InGaZnO4 (R3m) with Ta on 6.25% of the In sites (7.7×10²⁰ cm⁻³), crystal with Ga and Zn in separate layers, periodic array of neutral dopants, at the undoped r2SCAN lattice, no spin-orbit coupling
functional: r2SCAN
remark: the same calculation in HSE06 missed its lab check
m*$_{e}$,opt: 0.530 m₀
unscreened free-carrier plasma energy: 2.00 eV

4H-SiC (P63mc) with P on 6.25% of the Si sites (3.0×10²¹ cm⁻³), periodic array of neutral dopants, site beside 4 C (quasi-cubic), at the undoped r2SCAN lattice, site symmetry 3m, no spin-orbit coupling
functional: HSE06 on r2SCAN geometries
remark: this method missed its lab check; another form is close in energy, and other methods may prefer it
m*$_{e}$,opt: 0.489 m₀
unscreened free-carrier plasma energy: 2.92 eV

3C-SiC:Te (F-43m, [Te] = 1.5×10²¹ cm⁻³, 3.12% of C sites), periodic array of neutral dopants, at the undoped r2SCAN lattice, no spin-orbit coupling
functional: r2SCAN
remark: the same calculation in HSE06 missed its lab check; the mass is rough, as the band is strongly mixed
m*$_{e}$,opt: 0.417 m₀
unscreened free-carrier plasma energy: 3.16 eV

InAs (F-43m) with Sn on 3.7% of the In sites (6.6×10²⁰ cm⁻³), periodic array of neutral dopants, at the undoped r2SCAN+rVV10 lattice, no spin-orbit coupling
functional: r2SCAN
remark: the same calculation in HSE06 missed its lab check; the band is ill-defined at some k-points; the sampled k-points may miss some valleys
m*$_{e}$,opt: 0.239 m₀
unscreened free-carrier plasma energy: 1.95 eV

β-Ga$_{2}$O$_{3}$ (space group C2/m) doped with 1.6×10²¹ cm⁻³ Sn (4.17% substitution on the Ga sublattice), periodic array of neutral dopants, site beside 6 O, at the undoped r2SCAN lattice, site symmetry m, no spin-orbit coupling
functional: HSE06 on r2SCAN geometries
remark: this method missed its lab check
m*$_{e}$,opt: 0.453 m₀
unscreened free-carrier plasma energy: 2.20 eV

InGaZnO$_{4}$ (space group R3m) doped with 3.1×10²¹ cm⁻³ Si on 25% of the Ga sites, crystal with Ga and Zn in separate layers, periodic array of neutral dopants, at the undoped r2SCAN lattice, no spin-orbit coupling
functional: HSE06 on r2SCAN geometries
remark: this method missed its lab check
m*$_{e}$,opt: 0.643 m₀
unscreened free-carrier plasma energy: 2.56 eV

3C-SiC:Bi (F-43m, [Bi] = 1.8×10²¹ cm⁻³, 3.7% of C sites), periodic array of neutral dopants, at the undoped r2SCAN lattice, no spin-orbit coupling
functional: TASK on r2SCAN geometries
remark: the same calculation in HSE06 missed its lab check
m*$_{e}$,opt: 0.347 m₀
unscreened free-carrier plasma energy: 2.67 eV

SiGe:Bi (F-43m, N_Bi = 8.7×10²⁰ cm⁻³, 3.7% of Si sites), ordered alloy, periodic array of neutral dopants, at the undoped r2SCAN lattice, no spin-orbit coupling
functional: r2SCAN
remark: the same calculation in HSE06 missed its lab check
m*$_{e}$,opt: 0.391 m₀
unscreened free-carrier plasma energy: 1.75 eV

3C-SiC:Te (F-43m, [Te] = 1.8×10²¹ cm⁻³, 3.7% of Si sites), periodic array of neutral dopants, at the undoped r2SCAN lattice, site symmetry -43m, no spin-orbit coupling
functional: HSE06 on r2SCAN geometries
remark: this method missed its lab check; another form is close in energy, and other methods may prefer it
m*$_{e}$,opt: 0.428 m₀
unscreened free-carrier plasma energy: 3.40 eV

InGaZnO$_{4}$ (space group R3m) doped with 3.1×10²¹ cm⁻³ Si on 25% of the Zn sites, crystal with Ga and Zn in separate layers, periodic array of neutral dopants, at the undoped r2SCAN lattice, no spin-orbit coupling
functional: r2SCAN
remark: the same calculation in HSE06 missed its lab check
m*$_{e}$,opt: 0.884 m₀
unscreened free-carrier plasma energy: 3.09 eV

GaAs (F-43m) with Ge on 6.25% of the Ga sites (1.4×10²¹ cm⁻³), periodic array of neutral dopants, at the undoped r2SCAN lattice, no spin-orbit coupling
functional: r2SCAN
remark: the same calculation in HSE06 missed its lab check; the band is ill-defined at some k-points; the mass is rough, as the band is strongly mixed; the sampled k-points may miss some valleys
m*$_{e}$,opt: 0.240 m₀
unscreened free-carrier plasma energy: 2.81 eV

3C-SiC:Sb (F-43m, [Sb] = 1.5×10²¹ cm⁻³, 3.12% of C sites), periodic array of neutral dopants, at the undoped r2SCAN lattice, no spin-orbit coupling
functional: TASK on r2SCAN geometries
remark: the same calculation in HSE06 missed its lab check
m*$_{e}$,opt: 0.343 m₀
unscreened free-carrier plasma energy: 2.46 eV

ZnO:Ge (P6₃mc) with [Ge] = 8.8×10²⁰ cm⁻³ (2.08% of Zn sites), periodic array of neutral dopants, at the undoped r2SCAN lattice, no spin-orbit coupling
functional: LAK on r2SCAN geometries
remark: the same calculation in HSE06 missed its lab check
m*$_{e}$,opt: 0.524 m₀
unscreened free-carrier plasma energy: 2.16 eV

heavily niobium-doped ZnO (P63mc, 6.25% of the zinc replaced, 2.6×10²¹ dopant atoms/cm³), periodic array of neutral dopants, at the undoped r2SCAN lattice, no spin-orbit coupling
functional: HSE06 on r2SCAN geometries
remark: this method missed its lab check
m*$_{e}$,opt: 0.548 m₀
unscreened free-carrier plasma energy: 2.58 eV

ZnO (P63mc) with Sb on 6.25% of the Zn sites (2.6×10²¹ cm⁻³), periodic array of neutral dopants, at the undoped r2SCAN lattice, site symmetry 1, no spin-orbit coupling
functional: r2SCAN
remark: the same calculation in HSE06 missed its lab check; another form is close in energy, and other methods may prefer it; the mass is rough, as the band is strongly mixed
m*$_{e}$,opt: 0.738 m₀
unscreened free-carrier plasma energy: 2.22 eV

3C-SiC:Bi (F-43m, [Bi] = 3.0×10²¹ cm⁻³, 6.25% of C sites), periodic array of neutral dopants, at the undoped r2SCAN lattice, no spin-orbit coupling
functional: r2SCAN
remark: the same calculation in HSE06 missed its lab check; the mass is rough, as the band is strongly mixed
m*$_{e}$,opt: 0.393 m₀
unscreened free-carrier plasma energy: 3.26 eV

InGaZnO$_{4}$ (space group R3m) doped with 3.1×10²¹ cm⁻³ Ge on 25% of the Ga sites, crystal with Ga and Zn in separate layers, periodic array of neutral dopants, at the undoped r2SCAN lattice, no spin-orbit coupling
functional: TASK on r2SCAN geometries
remark: the same calculation in HSE06 missed its lab check
m*$_{e}$,opt: 0.644 m₀
unscreened free-carrier plasma energy: 2.56 eV

β-Ga$_{2}$O$_{3}$ (space group C2/m) doped with 3.2×10²¹ cm⁻³ Zr (8.33% substitution on the Ga sublattice), periodic array of neutral dopants, site beside 6 O, at the undoped r2SCAN lattice, no spin-orbit coupling
functional: LAK on r2SCAN geometries
remark: the same calculation in HSE06 missed its lab check; the mass is rough, as the band is strongly mixed
m*$_{e}$,opt: 0.817 m₀
unscreened free-carrier plasma energy: 2.31 eV

Ge (Fd-3m) with P on 0.781% of the Ge sites (3.4×10²⁰ cm⁻³), periodic array of neutral dopants, at the undoped r2SCAN lattice, no spin-orbit coupling, conduction band edge taken at L
functional: LAK on r2SCAN geometries
remark: the same calculation in HSE06 missed its lab check; the mass is rough, as the band is strongly mixed; the sampled k-points may miss some valleys
m*$_{e}$,opt: 0.168 m₀
unscreened free-carrier plasma energy: 1.68 eV

ZnO (P63mc) with Ti on 2.08% of the Zn sites (8.8×10²⁰ cm⁻³), periodic array of neutral dopants, at the undoped r2SCAN lattice, no spin-orbit coupling
functional: LAK on r2SCAN geometries
remark: the same calculation in HSE06 missed its lab check
m*$_{e}$,opt: 0.538 m₀
unscreened free-carrier plasma energy: 2.13 eV

SnO$_{2}$ (P42/mnm) doped on the Sn site at an atomic ratio P/(P+Sn) of 6.25% (1.7×10²¹ cm⁻³), periodic array of neutral dopants, at the undoped r2SCAN lattice, no spin-orbit coupling
functional: HSE06 on r2SCAN geometries
remark: this method missed its lab check
m*$_{e}$,opt: 0.419 m₀
unscreened free-carrier plasma energy: 2.38 eV

SnO$_{2}$ (P42/mnm) doped on the Sn site at an atomic ratio W/(W+Sn) of 6.25% (1.7×10²¹ cm⁻³), periodic array of neutral dopants, at the undoped r2SCAN lattice, no spin-orbit coupling
functional: r2SCAN
remark: the same calculation in HSE06 missed its lab check; the mass is rough, as the band is strongly mixed; dopant states pin the Fermi level, so the carrier count is an estimate
m*$_{e}$,opt: 0.418 m₀
unscreened free-carrier plasma energy: 1.74 eV

SiGe (F-43m) with P on 3.7% of the Ge sites (8.7×10²⁰ cm⁻³), ordered alloy, periodic array of neutral dopants, at the undoped r2SCAN lattice, no spin-orbit coupling
functional: TASK on r2SCAN geometries
remark: the same calculation in HSE06 missed its lab check
m*$_{e}$,opt: 0.371 m₀
unscreened free-carrier plasma energy: 1.80 eV

InAs:Si (F-43m, N_Si = 6.6×10²⁰ cm⁻³, 3.7% of In sites), periodic array of neutral dopants, at the undoped r2SCAN+rVV10 lattice, no spin-orbit coupling
functional: r2SCAN
remark: the same calculation in HSE06 missed its lab check; the band is ill-defined at some k-points; the sampled k-points may miss some valleys
m*$_{e}$,opt: 0.260 m₀
unscreened free-carrier plasma energy: 1.87 eV